Calculated properties

orthorhombic Co₂PdSi₆ (Immm) by DFT (PBE) → density of states N(E) averaged over approximately EF ± 0.2 eV 0.273 states/eV per atom
monoclinic In₃Ga₂Al₃P₈ (Cm), -1.5% biaxial strain parallel to (001) by DFT (PBEsol) → average volume per atom 21.6 A^3/atom
rhombohedral rhodium(III) sulfide (R3̄c) by DFT (PBE) → softest optical mode frequency at q = 0 (negative if unstable) 157.2 1/cm
γ-Y2Si2O7 (P21/c) by DFT-LDA → theoretical VBM–CBM gap 4.92 eV
ZrPtSi (F-43m), -0.5% biaxial strain in the (001) plane by DFT (PBE) → mass per unit volume 9.123 g/cm^3, mean nearest-neighbour distance 2.649 Å, shortest center-to-vertex distance in the Si coordination polyhedron 2.649 Å, largest Si–ligand distance in the first coordination shell 2.649 Å, out-of-plane strain ε⊥ for the (001) orientation 0.563 %
tetragonal HfZrNb₂O₈ (I4̄) by DFT (PBEsol) → mass per unit volume 7.526 g/cm^3, mean nearest-neighbour distance 2.008 Å, cell parameter a 5.024 Å, unit cell dimension c 10.20 Å, avg. NN distance at the Nb site (4 neighbors) 1.986 Å
orthorhombic ZrW₂TiSi₄ (Pmm2), under an applied pressure of 4 GPa by r2SCAN meta-GGA → cell parameter a 3.178 Å, b-axis lattice constant 7.810 Å, unit cell dimension c 4.907 Å, mass per unit volume 8.442 g/cm^3, mean nearest-neighbour distance 2.569 Å
B11 ZrAg (P4/nmm), -0.5% biaxial strain parallel to (100) by DFT-LDA → density of states N(E) averaged over approximately EF ± 0.2 eV 0.554 states/eV per atom, ⟨vF⟩ 5.024 10⁵ m/s, E_strain 0.428 meV per atom, mean in-plane normal stress in the tension-positive convention -0.739 GPa
HfZrS₄, two-dimensional crystal, -3% equibiaxial in-plane strain by DFT (PBE) → conduction band minimum below the vacuum level 5.36 eV
KTlBr2 (P-3m1), on the lattice of KTlI2 by DFT-LDA → softest optical mode frequency at q = 0 (negative if unstable) 19.60 1/cm
rhombohedral InGaNAs (R3m) by PET-OMat-S (machine-learned potential) → formation enthalpy 0.18 eV/atom
monoclinic TaTi₃Si₃Ge (Pm) by DFT (PBEsol) → density of states N(E) averaged over approximately EF ± 0.2 eV 0.469 states/eV per atom